Calculated properties

MS-B86bl gives Lu replacing Ca (LuCa) in CaCdPH (P6₃mc) (1 out of 8) (remark: doubtful) a ΔE_sub of 1.15 eV.
PBEsol predicts that Al replacing Te (AlTe) (site 1 of 5) in gallium telluride (Ga₇Te₁₀) (R32) (1 out of 20) has a ΔE_sub of 1.95 eV.